formula	space group	case	functional	remark	result
TiCu3	Pmmn	(010) surface	r2SCAN meta-GGA	-	surface energy per unit area 2.08 J/m2
AuCu3-type Pt3Y	-	-	r2SCAN meta-GGA	-	G-modulus 76 GPa; Young's modulus (Y) 200 GPa
tetragonal lanthanum silver selenide (La5AgSe8)	No. 82	-	r²SCAN+rVV10	-	calculated density 6.48 g/cc; energy relative to competing phases 16 meV/atom; cohesive energy 5.39 eV/atom
brownmillerite GaScSr2O5	-	-	r2SCAN meta-GGA	without LO-TO splitting	ω_max(Γ) 738 cm^-1
orthorhombic magnesium rhodium phosphide (MgRh2P)	No. 62	(011) face	r2SCAN meta-GGA	-	work function φ 4.17 eV
scheelite-type PWO	-	-	the Bethe-Salpeter equation (on r²SCAN's bands)	-	BSE binding energy of the lowest singlet exciton 0.577 eV; E(S_1) − E(T_1) 139.6 meV; f_osc (first bright exciton, optimal polarization) 8.0 per nm³; total oscillator strength of the first bright excitonic transition 5.34 per nm³; energy of the first non-dark singlet exciton relative to the lowest singlet 0.000 meV; energy of the first bright exciton relative to the lowest singlet exciton 0.000 meV
orthorhombic strontium oxide (SrO3)	No. 41	(120) face	r2SCAN meta-GGA	may be polar	surface energy per unit area 0.88 J/m2
orthorhombic Ta-Ga compound TaGa2	No. 63	-	Eliashberg theory (on r²SCAN's linear response, with PBEsol's spin-orbit correction)	-	linear specific heat coefficient γ_el (r2SCAN, incl. any SOC correction) 3.05 mJ/(mol K²); anisotropic Eliashberg Tc with the r2SCAN functional (incl. SOC correction, if any) 0.4 K; electron-phonon mass enhancement parameter λ 0.39; superconducting T_c within the isotropic approximation to Eliashberg theory 0.2 K; clean-limit λ_L (r2SCAN, SOC-corrected where applicable) 52 nm; intrinsic coherence length ξ_0 (r²SCAN, SOC-corrected where applicable) 2958 nm
ZrB	R-3m	-	anisotropic Eliashberg theory in r²SCAN	-	anisotropic Eliashberg Tc with the r2SCAN functional (incl. SOC correction, if any) 0.0 K
orthorhombic LaAsTe	No. 62	-	G0W0@HSE06 with spin-orbit coupling	-	E_inv (G0W0, negative for inverted bands) 0.62 eV; class margin from G₀W₀ quasiparticle energies 0.62 eV
tetragonal Ta-Ni-Al compound Ta4NiAl(102) surface	No. 124	ISPIN = 1	r2SCAN meta-GGA	-	work function φ 4.10 eV
orthorhombic hafnium tin oxide (HfSnO4)	No. 65	-	r²SCAN, Reuss's bound at 300 K	-	r2SCAN Reuss-averaged bulk modulus at 300 K 207.8 GPa